Crystal	Space group	Case	Method	Remark	Lowest q = 0 optical phonon frequency ν_opt (minus sign if imaginary) [cm⁻¹]
Pd₂PtHf	P4/mmm	-	vdW-DF2	-	82.07
GaZn₃Sr	I4mm	-	MACE-MPA-0 (machine-learned potential)	-	57.04
Zr₂SnS₂Se₄	C2	with the lattice vectors of SnPt₂S₂Se₄	rVV10	-	39.28
chalcopyrite CdGeAs₂	I4̄2d	at 2 gigapascals	rev-vdW-DF2	-	35.48
PdGeS₄	P2/m	at 8 gigapascals	rVV10	doubtful: it relaxed to a cell whose proportions differ from the given one's by over 8%	120.5
Sc₂Si₄O₁₁	P1̄	-	MACE-MPA-0+D3(BJ) (machine-learned potential)	-	-126.8
H3OI	R3m	-	HSE06+D3	-	145.7
Pb₂C	I4̄m2	-	MACE-MPA-0 (machine-learned potential)	-	30.36
PbSiN₂	I4̄2d	-	PET-MAD-S 1.6 (machine-learned potential)	-	-191.2
CrMgBr₆	R3̄	-	DFT-r2SCAN	-	68.03
RuRhTa₂	P4/mmm	-	PET-OMat-S (machine-learned potential)	-	82.01
h-Al₂Ti	-	under biaxial strain of -1% in the (100) plane	PET-MAD-S 1.6 (machine-learned potential)	-	215.6